Task: estimate the PBE result for orthorhombic HfCoNiSi2 (hafnium cobalt nickel silicide) (F222) (I-4m2-type ordering).
Answer: cell length a 5.283 Å, unit cell dimension b 5.286 Å, length of lattice vector c 9.691 Å, crystal density 8.647 g/cc and average nearest-neighbor distance ⟨dNN⟩ 2.382 Å

Q: What does PBE give for orthorhombic InBiS2Te (Imm2)?
A: The average electron effective mass is 0.91 m_0.